Sr3SSe2 in P-3m1, (11-20) surface, 4.3 Å film | r2SCAN meta-GGA | electron affinity 1.79 eV